| Crystal | Space group | System | Functional | Remark | Result |
|---|---|---|---|---|---|
| clausthalite (PbSe) | - | nickel-for-lead substitution, site fraction 1/16 | HSE | doubtful: it includes the strain energy of another functional's geometry | ΔE_sub 0.82 eV |
| LaAt3 | - | 2D form | GGA-PBEsol | - | VBM depth below vacuum 5.38 eV |
| In2AlAs2Sb | Cm | - | TASK | - | average electron effective mass 0.08 m0 |
| CdCo2F6 | P-31m, trigonal | - | GGA-PBEsol | doubtful: the gap is so narrow that the bands may be inverted | average electron effective mass 5.01 m0 |
| VIr7 | Fm-3m | neutral V vacancy, 32-atom cell | rMGGAC | - | density of states within about 0.4 eV of the Fermi energy 0.804 states/eV per atom |
| Pb5CdSe3Te3 | P3m1 | Sb substituting for Te (site 3 of 3), 1 in 12 | HSE | doubtful: the k-mesh, or the interpolation on it, may be too coarse | calculated maximum bandgap in the neighbourhood of the Fermi energy 0.801 eV |
| LaYRu4 | F-43m, cubic | neutral vacancy on the ruthenium sublattice, 24-site supercell, all Δμ = 0 relative to the elemental phases | optPBE-vdW | doubtful: it includes the strain energy of another functional's geometry | E_form 1.21 eV |
| ordered Hg0.5Zn0.5S | Pmc21, orthorhombic | - | HSEsol | - | calculated band gap Eg 1.50 eV |
| Hf3Ta2S5Se5 | P3m1 | As substituting for S (site 1 of 5), 1 in 15 | r²SCAN | doubtful: it includes the strain energy of another functional's geometry | ΔE_sub 1.40 eV |
| ordered Hf0.25Ti0.75Ge | Pmmm, orthorhombic | - | r²SCAN | - | cell length a 3.753 Å; unit cell dimension b 4.769 Å; lattice constant c 7.467 Å |
| Hf2PS2 | C2/m, monoclinic | - | r2SCAN+D3(BJ) | - | cell length a 6.279 Å; unit cell dimension b 3.626 Å; lattice constant c 9.116 Å; mass density 7.433 g/cm³; mean distance to the closest neighbouring atom 2.545 Å; average distance d_avg from S to the 3 nearest atoms 2.531 Å |
| ordered MgHf0.5Ti1.5O5 | Cm, monoclinic | vanadium-for-titanium substitution (site 3 of 3), 11.1% V-doped | OFR2 | doubtful | calculated maximum bandgap in the neighbourhood of the Fermi energy 1.942 eV |
| Sn2Sb2Te5 | Cm, monoclinic | neutral vacancy on the antimony sublattice (site 2 of 2), supercell size: 36 atoms | r²SCAN | - | calculated occupied-unoccupied gap 0.000 eV |
| CrGeO4 | I41md, tetragonal | - | LDA | - | density of states within about 0.4 eV of the Fermi energy 0.207 states/eV per atom; spin polarization around the Fermi energy 97.49 %; highest spin moment of any atom 1.951 μ_B |
| VSn2S4Se2 | C2/m, monoclinic | - | HSE06+D3(BJ) | - | highest spin moment of any atom 1.100 μ_B |
| ZrSn2S5Se | Cm, monoclinic | 2D form, 1-layer slab | r2SCAN+D3(BJ) | - | directionally averaged hole effective mass (harmonic mean) 0.306 m0 |